Simulation summary

## 1T-PtSe2 (space group P-3m1)
PBE+D3(BJ) results
remark: without LO-TO splitting
top zone-centre optical mode: 216 cm⁻¹

## TiSiO4 (space group P-421m)
GGA-PBEsol results
remark: without LO-TO splitting
top zone-centre optical mode: 858 cm⁻¹

## SrHfO₃ (space group P4/mbm), -3% biaxial strain in the (110) plane
GGA-PBEsol results
remark: without LO-TO splitting
top zone-centre optical mode: 829 cm⁻¹

## ZrMoN2 (space group P-6m2), +1% biaxial strain in the (0001) plane, other dimensions held
GGA-PBEsol results
remark: without LO-TO splitting
top zone-centre optical mode: 586 cm⁻¹

## B₅NP₂As₂ (space group R3m)
PET-OMAD-S (machine-learned potential) results
remark: without LO-TO splitting
top zone-centre optical mode: 975 cm⁻¹

## ZrRu₃C (space group Pm3̄m)
PET-OMat-S (machine-learned potential) results
remark: without LO-TO splitting
top zone-centre optical mode: 510 cm⁻¹

## ZrNbCrN₃ (space group Imm2)
SevenNet-0 (machine-learned potential) results
remark: without LO-TO splitting
top zone-centre optical mode: 480 cm⁻¹

## antiperovskite Y₃InC, +2.4% biaxial strain in the (110) plane, other dimensions held
r²SCAN results
remark: without LO-TO splitting
top zone-centre optical mode: 339 cm⁻¹

## As₂SeTe₂ (space group R3̄m)
PBE+D3(BJ) results
remark: without LO-TO splitting
top zone-centre optical mode: 219 cm⁻¹

## TiNiSi₂ (space group P4/mmm)
DFT-LDA results
remark: without LO-TO splitting
top zone-centre optical mode: 426 cm⁻¹

## HfZrO₄ (space group P4̄m2), -0.5% biaxial strain in the (001) plane
MACE-MPA-0 (machine-learned potential) results
remark: without LO-TO splitting
top zone-centre optical mode: 640 cm⁻¹

## β-BeO, +2% biaxial strain in the (001) plane, other dimensions held
GGA-PBEsol results
remark: without LO-TO splitting
top zone-centre optical mode: 943 cm⁻¹
observed: unstrained BeO (bromellite, P63mc): highest zone-centre phonon 1097 cm⁻¹ (Raman)